formula; symmetry; functional; remark; formation energy referenced to the F-43m phases of BAs and GaAs [meV per atom]
tetragonal GaBAs2; P-4m2, no. 115; GGA-PBE; doubtful: the cell and its end members may not have kept one structure; 191.5